Crystal, Space group, System, Functional, Remark, Electronic density of states near the Fermi level (within about 0.2 eV) [states/eV per atom]
Nb3Ru4Cu, "I4/mmm, #139", (001) in-plane biaxial strain of -3.6%, r2SCAN meta-GGA, doubtful, 0.349
Hf3ZrGa2C2, P3m1, -, SCAN, -, 0.281